At the r2SCAN+rVV10 level, the reaction N-H* + MoCl5 → N-MoCl4* + HCl on θ-TaN(0001), with a full layer of NH in the places of the next N (0.89 nm² cell) shows a length of the new Mo-N bond in the product of 1.81 Å.